First-principles data

an interfacial N dangling bond backed by two Al and one Ga, with H added, in Si3N4 on the polar faces of Al0.25Ga0.75N (1.0 Å inside Al0.25Ga0.75N from interface 2, Si3N4/Al0.25Ga0.75N on the (000-1) N face) was studied in DFT (r2SCAN) (remark: one site in one model; a lower structure may be missing; not checked against measurements), where its passivation reaction energy (negative if exothermic) exchanging atoms with H2 molecules (Fermi level at mid-gap of Al0.25Ga0.75N) equals -1.92 eV.
N on Si's site with added H near the interface of SiO2 on Si(001) (model 2) (3.1 Å into the Si from interface 1) was studied in HISS (remark: one site in one model; not checked against measurements), where its passivation reaction energy (negative if exothermic) exchanging atoms with H2 molecules (Fermi level at mid-gap of Si) equals -0.93 eV.
defect complex of N_O and H near the interface of amorphous Al2O3 on amorphous InGa3Zn2O8 (0.2 Å deep in a-InGa3Zn2O8, measured from interface 1) was studied in DFT (r2SCAN) (remark: one site in one model; a nearby site is lower; a lower state of another sort isn't counted; includes a wider rearrangement of the stack; the passivant doesn't stay bonded at the defect; an unsure charge correction; not checked against measurements), where its passivation reaction energy (negative if exothermic) exchanging atoms with H2 molecules (Fermi level at mid-gap of amorphous InGa3Zn2O8) equals -1.51 eV.
Si on N's site with added H near the interface of Si3N4 on the polar faces of GaN (3.9 Å inside GaN from interface 1, Si3N4/GaN on the (0001) Ga face) was studied in HISS (remark: one site in one model; includes a wider rearrangement of the stack; its depth differs with its charge; not checked against measurements), where its passivation reaction energy (negative if exothermic) exchanging atoms with H2 molecules (Fermi level at mid-gap of GaN) equals 0.65 eV.
Within HISS, C on O's site with added H near the interface of amorphous Al2O3 on amorphous InGaZn4O7 (0.3 Å into the amorphous Al2O3 from interface 1) (remark: one site in one model; includes a wider rearrangement of the stack; its depth differs with its charge; the passivant doesn't stay bonded at the defect; a nearby site is lower; a lower state of another sort isn't counted; an unsure charge correction; not checked against measurements) is found to have a passivation reaction energy (negative if exothermic) exchanging atoms with H2 molecules (Fermi level at mid-gap of amorphous InGaZn4O7) of -1.31 eV.
a Ga vacancy with added H near the interface of Al2O3 on GaN(0001) (3.4 Å into the GaN from interface 1, the Ga face, (0001), of GaN against Al2O3) was studied in hybrid DFT (HSE06) (remark: one site in one model; the defect moves or rebonds away from this site; includes a wider rearrangement of the stack; not checked against measurements), where its passivation reaction energy (negative if exothermic) exchanging atoms with H2 molecules (Fermi level at mid-gap of GaN) equals -1.71 eV.
Within DFT (r2SCAN), defect complex of C_O and H near the interface of amorphous HfO2 on amorphous In3GaZn2O8 (2.5 Å deep in a-In3GaZn2O8, measured from interface 1) (remark: one site in one model; includes a wider rearrangement of the stack; its depth differs with its charge; the passivant doesn't stay bonded at the defect; not checked against measurements) is found to have a passivation reaction energy (negative if exothermic) exchanging atoms with H2 molecules (Fermi level at mid-gap of amorphous In3GaZn2O8) of -0.53 eV.
V_O with 2 added H near the a-HfO2/a-SiO2 interface (2.7 Å deep in a-HfO2, measured from interface 1) was studied in DFT (r2SCAN) (remark: one site in one model; includes a wider rearrangement of the stack; a lower structure may be missing; not checked against measurements), where its passivation reaction energy (negative if exothermic) exchanging atoms with H2 molecules (Fermi level at mid-gap of amorphous HfO2) equals -0.30 eV.
defect complex of N_O and H near the interface of amorphous SiO2 on amorphous InGaZnO4 (6.5 Å deep in a-InGaZnO4, measured from interface 1) was studied in DFT (r2SCAN) (remark: one site in one model; includes a wider rearrangement of the stack; an unsure charge correction; the passivant doesn't stay bonded at the defect; not checked against measurements), where its passivation reaction energy (negative if exothermic) exchanging atoms with H2 molecules (Fermi level at mid-gap of amorphous InGaZnO4) equals -1.87 eV.
Within DFT (r2SCAN), a Ge vacancy with added 2 H near the interface of pseudomorphic Si0.5Ge0.5 on Si(001) (Si0.5Ge0.5 side of interface 1, d = 3.5 Å) (remark: one site in one model; not checked against measurements) is found to have a passivation reaction energy (negative if exothermic) exchanging atoms with H2 molecules (Fermi level at mid-gap of Si0.5Ge0.5) of -1.13 eV.
Within HISS, a Si vacancy with added H near the interface of HfO2/SiO2 on Si(001) (top interface SiO2/Si(001), no. 1, 3.0 Å on the Si side) (remark: one site in one model; a nearby site is lower; a lower state of another sort isn't counted; not checked against measurements) is found to have a passivation reaction energy (negative if exothermic) exchanging atoms with H2 molecules (Fermi level at mid-gap of Si) of -1.31 eV.
Within DFT (r2SCAN), a V_N–H pair near the SiO2/GaN heterointerface on the polar faces (1.3 Å inside GaN from interface 1, SiO2/GaN on the (0001) Ga face) (remark: one site in one model; the defect moves or rebonds away from this site; includes a wider rearrangement of the stack; an unsure charge correction; its depth differs with its charge; not checked against measurements) is found to have a passivation reaction energy (negative if exothermic) exchanging atoms with H2 molecules (Fermi level at mid-gap of GaN) of 0.25 eV.
a C vacancy decorated with H near the interface of a SiO2 overlayer on the polar faces of 4H-SiC (interface 1 (SiO2 on the silicon face, (0001), of 4H-SiC), 3.8 Å into the 4H-SiC) was studied in HISS (remark: one site in one model; not checked against measurements), where its passivation reaction energy (negative if exothermic) exchanging atoms with H2 molecules (Fermi level at mid-gap of 4H-SiC) equals -0.50 eV.
Within hybrid DFT (HSE06), N on Si's site with added H near the interface of SiO2 on Si0.75Ge0.25(001) strained to Si (Si0.75Ge0.25 side of interface 1, d = 2.4 Å) (remark: one site in one model; includes a wider rearrangement of the stack; not checked against measurements) is found to have a passivation reaction energy (negative if exothermic) exchanging atoms with H2 molecules (Fermi level at mid-gap of Si0.75Ge0.25) of -0.18 eV.
defect complex of Fe_Ga and H near the interface of amorphous HfO2 on amorphous InGaZnO4 (2.9 Å deep in a-InGaZnO4, measured from interface 1) was studied in HISS (remark: one site in one model; not checked against measurements), where its passivation reaction energy (negative if exothermic) exchanging atoms with H2 molecules (Fermi level at mid-gap of amorphous InGaZnO4) equals -2.35 eV.
an O vacancy with added 2 H near the interface of amorphous Al2O3 on amorphous SiO2 (1.7 Å into the amorphous SiO2 from interface 1) was studied in hybrid DFT (HSE06) (remark: one site in one model; not checked against measurements), where its passivation reaction energy (negative if exothermic) exchanging atoms with H2 molecules (Fermi level at mid-gap of amorphous Al2O3) equals -1.33 eV.